Calculated properties

ωB97M-V//PBE0-D3(BJ) gives gaseous Co(iPr-amd)2 (iPr-amd: N,N'-diisopropylacetamidinate) a spin multiplicity (2S + 1) of the lowest-energy spin state of 4. ωB97M-V//ωB97X-D3(BJ) predicts that gaseous RhCl(PF3) (name: chloro(trifluorophosphine)rhodium) (remark: a ground state's spin is unsure) has a spin multiplicity of the lowest electronic state of 3. ωB97M-V//ωB97X-D3(BJ) gives gaseous As(NH2)⁺ (cation of: amidoarsenic) a spin multiplicity of the lowest electronic state of 2. ωB97M-V//ωB97X-D3(BJ) gives gaseous NiOI (name: iodooxonickel) a spin multiplicity of the lowest electronic state of 4.